Calculated properties

At the r²SCAN level, lead-doped SnO2 (P42/mnm) with [Pb_Sn] = 5.7×10²⁰ cm⁻³ (2.08% of that sublattice) (periodic array of neutral dopants, at the undoped r2SCAN lattice, site symmetry mmm) (remark: not checked against measurements) shows an average Pb nearest-neighbor distance of 2.140 Å, a minimum nearest-neighbour distance of Pb of 2.123 Å, a maximum nearest-neighbor (NN) distance d_max of Pb of 2.149 Å, a displacement Δr of Pb relative to the host lattice site of 0.00 Å and a ⟨dNN⟩ of the replaced atom in the pure host of 2.064 Å.